DFT results

BiTiWO₆ (C2, no. 5)
functional: r2SCAN+U
magnetic moment per atom: 0.11 μ_B/atom

Y₂ZrSi₂ (P4/mbm, no. 127)
functional: r2SCAN meta-GGA
magnetic moment per atom: 0.00 μ_B/atom